DFT results

## Mo(110), with half a layer of O in threefold hollows (2×1), C atom (bonded to 2 O and C) of intact adsorbed tBuCOOH, coverage 0.89 per nm²
r2SCAN+rVV10 results
d_min(C–O): 1.27 angstrom
largest bonded C–O distance: 1.29 angstrom
bonded C–C distance: 1.51 angstrom
z − z(top heavy atom of the adsorbate-free surface): 2.0 angstrom

## pristine C54 TiSi2(001), C atom (bonded to 2 O and C, and to Si of the surface) of intact adsorbed acetic acid, 0.64 nm⁻² coverage
r2SCAN+rVV10 results
remark: the thin slab distorts; the surface is metastable, as it has a lower form
d_min(C–O): 1.42 angstrom
largest bonded C–O distance: 1.48 angstrom
bonded C–C distance: 1.50 angstrom
adsorbate–surface C–Si bond length: 1.98 angstrom
z − z(top heavy atom of the adsorbate-free surface): 1.7 angstrom

## clean NiSi(010) (Pnma setting, b the shortest axis), C atom (bonded to 2 O and C, and to Si of the surface) of intact adsorbed acetic acid, 0.89 nm⁻² coverage
r2SCAN+rVV10 results
remark: the thin slab distorts; the surface is metastable, as it has a lower form; at best metastable, as a reacted form is lower
d_min(C–O): 1.40 angstrom
largest bonded C–O distance: 1.49 angstrom
bonded C–C distance: 1.50 angstrom
adsorbate–surface C–Si bond length: 1.99 angstrom
z − z(top heavy atom of the adsorbate-free surface): 1.7 angstrom

## clean Ir(111), C atom (bonded to 2 O and C) of intact adsorbed acetic acid, 0.98 nm⁻² coverage
r2SCAN+rVV10 results
d_min(C–O): 1.24 angstrom
largest bonded C–O distance: 1.30 angstrom
bonded C–C distance: 1.49 angstrom
z − z(top heavy atom of the adsorbate-free surface): 3.1 angstrom

## hydroxylated (-111) face of monoclinic-phase ZrO2 bearing 4.5 bridging OH groups per square nanometer, C atom (in C2H3O2; bonded to 2 O and C) of reacted acetic acid (split into C2H3O2 (on Zr) and H (on O)), 0.75 nm⁻² coverage
r2SCAN+rVV10 results
remark: other products may be lower
d_min(C–O): 1.25 angstrom
largest bonded C–O distance: 1.28 angstrom
bonded C–C distance: 1.51 angstrom
z − z(top heavy atom of the adsorbate-free surface): 1.1 angstrom

## dehydrated a-SiO2 surface carrying free OH groups (1.4 per nm²) alongside strained, exposed Si atoms, C atom (bonded to 2 O and C) of intact adsorbed CF3COOH, 0.69 nm⁻² coverage
r2SCAN+rVV10 results
remark: one small patch, and a learned potential made the glass; the surface is metastable, as it has a lower form; at best metastable, as a reacted form is lower
d_min(C–O): 1.24 angstrom
largest bonded C–O distance: 1.27 angstrom
bonded C–C distance: 1.54 angstrom
z − z(top heavy atom of the adsorbate-free surface): 0.4 angstrom

## clean, dimerized Si0.5Ge0.5(100) with p(2x2) dimer buckling, C atom (bonded to 2 O and C) of intact adsorbed acetic acid, 0.82 nm⁻² coverage
r2SCAN+rVV10 results
remark: one random arrangement of the alloy
d_min(C–O): 1.26 angstrom
largest bonded C–O distance: 1.29 angstrom
bonded C–C distance: 1.48 angstrom
z − z(top heavy atom of the adsorbate-free surface): 2.1 angstrom

## bare hexagonal La2O3(0001) surface, C atom (in C2H3O2; bonded to 2 O and C, and to La of the surface) of reacted acetic acid (split into C2H3O2 (on La) and H (on O)), 0.83 nm⁻² coverage
r2SCAN+rVV10 results
remark: other products may be lower
d_min(C–O): 1.26 angstrom
largest bonded C–O distance: 1.27 angstrom
bonded C–C distance: 1.51 angstrom
adsorbate–surface C–La bond length: 3.17 angstrom
z − z(top heavy atom of the adsorbate-free surface): 1.8 angstrom